Computed values

Compound	Space group	Case	Functional	Remark	Result
initially bare bixbyite Y2O3(111), after replacing 4.6 O per nm² by 2 Cl each	-	reaction O(surface) + Cl2(g) → 2 Cl(surface) + 1/2 O2(g), 1.94 nm² cell	rev-vdW-DF2//r²SCAN+rVV10	not checked against measurements; a rebuilt layer, which a real surface needn't reach	mean reaction energy (from zero up to this coverage) -1.73 eV
Cu	Fm3̄m	step running along the [001] direction on the (110) facet, non-reconstructed, one atomic layer in height	DFT (PBEsol)	the same calculation in r2SCAN+rVV10 missed its lab check; not converged with the slab's thickness or the k-mesh; sensitive to numerical error, as the lowest step costs so little	ratio of step energies (this one's per length to that of the step along [1-10]) 26.64
stack of 5 WSe₂ monolayers arranged AbA, BcB, CaC, AbA, BcB from bottom to top	-	sites labeled bottom to top, uppercase for anions and lowercase for cations	optB86b-vdW	not checked against measurements	mean electrostatic potential at layer 2's atoms minus layer 1's (from the bottom) -41.1 mV; mean electrostatic potential at layer 3's atoms minus layer 2's (from the bottom) -50.8 mV; mean electrostatic potential at layer 4's atoms minus layer 3's (from the bottom) -51.1 mV; mean electrostatic potential at layer 5's atoms minus layer 4's (from the bottom) -58.6 mV
gas-phase dissociative electron attachment e⁻ + Zn(OH)(acac) → Zn(OH) + acac⁻	-	acac: acetylacetonato	PBE0-D3(BJ)//ωB97X-D3(BJ)	not checked against measurements	thermochemical threshold energy at 0 K 1.31 eV
aqueous-phase oxidation of SiH₂(GeH₃)-GeH₃ (a model cluster for SiGe) with H₂O₂ at the Si-Ge bond	-	explicit solvation by 3 extra waters, 1 molar etchant, oxidation in more than one elementary step	ωB97M-V/C-PCM//B3LYP-D4	this method missed its lab check; ωB97M-V's barriers for Ge and SiGe are far above those from measured etch rates	Gibbs energy barrier at 25 °C (largest rise from the reactants or any minimum reached first) 137.3 kJ/mol; log10 of the Eyring rate per bond in s⁻¹ (25 °C, 1 mol/L of etchant) -11.3
tungsten at a Σ5 coincidence-site-lattice symmetric tilt boundary in fcc Ir, (210) plane and [001] tilt axis	-	substitutional at Ir site, 1.21 solute atoms/nm²	DFT (r2SCAN)	-	shortest W-Ir distance 2.59 Å; Bader charge of the W solute 1.37 e; expansion normal to the boundary, relative to the clean one 0.01 Å
Si-O acid hydrolysis step in PSG wet etching by aqueous H₃O⁺ (cluster model SiF₃-OPO(OH)₂)	-	extra explicit waters: 3, etchant: 1 M, mechanism: associative	ωB97M-V/C-PCM//B3LYP-D4	this method missed its lab check; in ωB97M-V/SMD it lies below a neighboring minimum, so is no barrier from that side; probably too high, as the hydronium must stay beside the bond	Gibbs energy of the second transition state relative to the separated reactants (2 H transfers, 25 °C) 28.9 kJ/mol
SiF₂CH₃(a) → CH₃(a) + SiF₂(a) at the Si-terminated NbSi₂(101̄2) surface	-	-	harmonic transition-state theory on r²SCAN+rVV10//rev-vdW-DF2	the same calculation in rev-vdW-DF2 missed its lab check on barriers	log10 of the forward rate constant in s⁻¹ (200 °C) 2.2; log10 of the forward rate constant in s⁻¹ (300 °C) 3.9; log10 of the forward rate constant in s⁻¹ (400 °C) 5.1; log10 of the backward rate constant in s⁻¹ (300 °C, per site at unit coverages) 4.2
a-SiO₂ (4.1 OH/nm²)	-	reaction O-H* + Ru(EtCp)2 → O-Ru(EtCp)* + EtCpH (Ru(EtCp)2 = bis(ethylcyclopentadienyl)ruthenium) at a full inhibitor layer of (dimethylamino)trimethylsilane (bound by SiMe3(NMe2) + H* → SiC3H9* + C2H7N; 2.8 per nm²), 1.45 nm² of surface per supercell	r²SCAN+rVV10	an unconfirmed saddle; one patch of a glass that a learned potential made; the slab has a lower form	reacting H-C distance at the transition state 1.30 Å; reacting Ru-O distance at the transition state 2.26 Å; reacting O-H distance at the transition state 1.30 Å; reacting Ru-C distance at the transition state (shortest of 5) 2.20 Å; reacting Ru-C distance at the transition state (longest of 5) 2.95 Å
gaseous SiFClI2	-	name: chlorofluorodiiodosilane	r²SCAN-D4//ωB97X-D3(BJ)	not checked against measurements	vertical electron affinity 0.25 eV; adiabatic electron affinity 1.62 eV; anion vertical detachment energy 2.78 eV
gaseous CH3CHCHCCH	-	10 Pa in 100 Pa of N2	unimolecular rate theory on ωB97M-V//PBE0-D3(BJ)	this method missed its lab check on main-group rates; faster routes may be missing	log10 of an upper bound on the total one-step unimolecular decomposition rate in s⁻¹ (100 °C) -32.0; log10 of an upper bound on the total one-step unimolecular decomposition rate in s⁻¹ (200 °C) -21.7; log10 of an upper bound on the total one-step unimolecular decomposition rate in s⁻¹ (300 °C) -15.0; log10 of an upper bound on the total one-step unimolecular decomposition rate in s⁻¹ (400 °C) -10.2; temperature at which an upper bound on the total one-step unimolecular decomposition rate reaches 0.01 s⁻¹ 690 °C
the gas-phase dissociative electron attachment e⁻ + TeO2(OH) → TeO2⁻ + OH	-	-	PBE0-D3(BJ)//ωB97X-D3(BJ)	not checked against measurements	thermochemical threshold energy at 0 K -0.65 eV
zinc-blende InP	F-43m	Fe on In's site, net spin 5 μB at charge 0 and 4 μB at charge -1	HISS	this level is far from its measurements; such values missed their lab check	vertical emission energy if radiative (electron capture at charge 0) 1.17 eV; vertical photoionization energy (electron release from charge -1) 1.46 eV; vertical emission energy if radiative (hole capture at charge -1) 0.27 eV; vertical photoionization energy (hole release from charge 0) 0.56 eV
monoclinic HfO2	P21/c	In on Hf's site next to a vacancy of O, charge -2, spin 1/2, on the O site with 3 Hf at a mean 2.08 Å, about C1 symmetry, nucleus: Hf with 6 O at 2.10 to 2.24 Å, with the most spin	DD-PBE0 on HSE06 geometries	-	net spin on the atom (in its Voronoi cell) 0.370 electrons
oxygen vacancy in amorphous gallium–zinc oxide (Ga:Zn atomic ratio 1:1)	-	mean of 6 O sites, each with 1 Ga + 3 Zn nearest neighbours, E_F = CBM, against ½O₂	hybrid DFT (HSE06)	a learned potential made the glass; not checked against measurements	formation energy (charge 0) 3.93 eV
amorphous Ga-Zn oxide (Ga:Zn = 5:1)	-	O atom (of a hydroxyl; neighbours Ga at 1.88 Å (which has 4 O), Ga at 1.99 Å (5 O); H at 0.974 Å; 0.97 Å from the defect) at an O vacancy holding two H (charge +2; as one H on metal and a hydroxyl; the missing O was bonded to 3 Ga; nearest metals Ga at 1.8 Å, Ga at 1.9 Å, Ga at 2.2 Å, Ga at 3.4 Å and Ga at 3.7 Å)	HSE06 on r²SCAN geometries	such values missed their lab check; a learned potential made the glass	quadrupole coupling C_Q of ¹⁷O -6.52 MHz; field-gradient asymmetry η 0.68